Simulation summary

LDA gives GeF2 [P212121] (-3% biaxial strain in the (100) plane) a hole mass (harmonic mean over directions) of 2.516 m_e, an energy relative to the unstrained cell of 3.287 meV/atom and a mean in-plane stress, positive in tension of -1.131 GPa.

rigid-ion Morse (force field) predicts that cubic BaZrO3 [Pm-3m] (+2.4% uniaxial strain along [111]) has an energy relative to the unstrained cell of 5.619 meV/atom and a uniaxial stress, positive in tension of 5.101 GPa.

PBEsol predicts that Ba2SrPbO [P4/mmm] has a volume of 30.7 Å³ per atom.

r2SCAN predicts that Li2FeAlO4 [Pc] has a magnetic moment of 0.62 μB per atom.

PBEsol gives NiAl3 [I4/mmm] a volume of 13.9 Å³ per atom.

GFN1-xTB (tight binding) predicts that WMoS2Se2 [P-6m2] (+3% biaxial strain in the (0001) plane, other dimensions held) (remark: doubtful: it relaxed to a cell whose proportions differ from the given one's by over 8%; without LO-TO splitting) has a highest zone-center phonon of 381 cm⁻¹.

LDA gives cubic La2O3 (remark: doubtful: it includes the strain energy of another functional's geometry) a formation energy of -3.75 eV per atom. Measurements on La2O3 (hexagonal, P-3m1) find a formation enthalpy of -428.6 kcal/mol (298 K).

SevenNet-0 (machine-learned potential) predicts that Y3Ir2Ga2Sb2 [C2/m] (+1% uniaxial strain along [001]) has an energy relative to the unstrained cell of 0.407 meV/atom and a uniaxial stress, positive in tension of 0.615 GPa.

WC gives ZnPbCl6 [R-3] (remark: doubtful) a hole mass (harmonic mean over directions) of 0.920 m_e.

PET-OMat-S (machine-learned potential) predicts that K2NiF4-type Ba2PbO4 (at 5 GPa) has a lowest optical phonon at the zone centre (negative if imaginary) of 85.14 cm⁻¹.

PBEsol predicts that Mg2STe [P3m1] (+1% biaxial strain in the (0001) plane) has a static dielectric constant of 8.3.

non-SCC DFTB (tight binding) predicts that SiO2 [Ima2] (+1% biaxial strain in the (001) plane) has an energy relative to the unstrained cell of 1.446 meV/atom and a mean in-plane stress, positive in tension of 1.380 GPa.